First-principles data

r²SCAN run on Eu3CdO(110) surface (#221) finished: surface energy = 0.73 J/m²
GGA-PBEsol run on YWC2 (Pnma), (103) surface finished: surface energy = 2.13 J/m²